amorphous InGaZnO4 with a low mass density of 4.75 g cm⁻³, In atom (neighbours O at 2.05, 2.06, 2.07, 2.12 and 2.56 Å; nearest metal Ga at 3.07 Å; 2.69 Å from the defect) at interstitial H (charge 0; as H on metal; nearest metals Zn at 1.8 Å, Zn at 1.8 Å, In at 2.7 Å, Ga at 2.9 Å and In at 3.1 Å) by HSE06 on r²SCAN geometries (remark: a learned potential made the glass; the structure isn't a minimum in HSE06; this form is never the stable one in HSE06) → net s spin on the atom (in its PAW sphere) -0.002 electrons, net p spin on the atom (in its PAW sphere) -0.003 electrons, net d spin on the atom (in its PAW sphere) 0.000 electrons
a-InGaZnO (In:Ga:Zn = 1:3:6), Zn atom (neighbours O at 1.90, 2.13, 2.15 and 2.41 Å; nearest metal Ga at 2.72 Å; 1.62 Å from the defect) at an O vacancy (charge +1; the missing O was bonded to 1 Ga and 2 Zn; nearest metals Zn at 1.6 Å, Ga at 1.8 Å, Zn at 2.4 Å, Zn at 2.6 Å and Ga at 2.8 Å) by r²SCAN (remark: a learned potential made the glass; this form is never the stable one in HSE06) → net s spin on the atom (in its PAW sphere) 0.044 electrons, net p spin on the atom (in its PAW sphere) 0.037 electrons, net d spin on the atom (in its PAW sphere) 0.014 electrons